| compound | theory | remark | result |
|---|---|---|---|
| Fm-3m LaS(100) on Pm-3m Pd3Sn(111) | r2SCAN+rVV10 | - | work of separation 1.95 J/m²; shortest distance across 2.72 Å; contact potential -2.76 eV |
| 2D heterostructure CF/Cu2WS4 | r2SCAN+rVV10 with HSE06 band edges | - | electron barrier from the lower sheet into the upper -0.223 eV |
| ZrRh3(100) on top of ZrTe3(001) | r2SCAN+rVV10 | - | work of separation 2.33 J/m²; shortest distance across 2.55 Å; contact potential -0.151 eV |
| YOI on Mo0.25W0.75Te2 | r2SCAN+rVV10 with HSE06 band edges | this method failed a lab check: barrier for holes | hole barrier from the lower sheet into the upper 2.06 eV |